First-principles data

Crystal	Space group	Case	measured	Method	Remark	net spin moment [μB/atom]
awaruite (Ni3Fe)	-	-	saturation moment per atom = 1.2 μB (Cu3Au type, 0 K, ordered state)	GGA-PBE	-	1.20
hexagonal Laves phase TiFe2	-	-	-	RPBE	doubtful	0.83
As2 Mn1 Ni1	P-3m1	-	-	r²SCAN	not the ground state	0.68
Co1 Ru2	Fm-3m	-	-	optB86b-vdW	-	0.50
Bi1 Fe1 O3	R3m	-	Bi1 Fe1 O3 (perovskite): saturation moment per atom = 0.01 μB (in a saturating field, 5 K, weak ferromagnetism of canted antiferromagnet, epitaxial film, SQUID magnetometry)	HSE06	-	1.00
Sr2RhO4	I4/mmm	-	-	WC	-	0.15
Se1 Te1 V1	-	2D slab	-	LDA	-	0.32
C1 Hf3 N3 V1	Amm2	+3% [010]/[001] shear strain	-	LDA	-	0.02
double perovskite Ba2CoMoO6	-	under an applied pressure of 5 GPa	-	WC	-	0.30
MnFeCo3Pt3	P4mm	-	-	GGA-PBE	-	1.51
CrMn2AlN	P4/mmm	on the lattice of CrMn2GaN	-	GGA-PBE	-	0.54
Cu1 Li2 Mn3 O8	R-3m	-	-	RPBE	-	0.57